{"formula": "In2Ru2LaB", "sg": "#123", "xc": "r2SCAN", "volume [Å³ per atom]": 18.7}
{"formula": "Cr3Mo3C", "sg": "#227", "xc": "r2SCAN", "volume [Å³ per atom]": 12.6}
{"formula": "Ga8Pd4Y", "sg": "#139", "xc": "r2SCAN", "volume [Å³ per atom]": 16.2}
{"formula": "LaKSiSe4", "sg": "#4", "xc": "r²SCAN+rVV10", "volume [Å³ per atom]": 28.8}
{"formula": "K3S3O11H", "sg": "#14", "xc": "r2SCAN", "volume [Å³ per atom]": 14.5}
{"formula": "NbTiAs2", "sg": "#164", "xc": "r2SCAN", "volume [Å³ per atom]": 17.8}
{"formula": "CsMgPdF6", "sg": "Imma", "xc": "r2SCAN", "volume [Å³ per atom]": 16.1}
{"formula": "Ru2MnNb", "sg": "#123", "xc": "r2SCAN", "volume [Å³ per atom]": 14.7}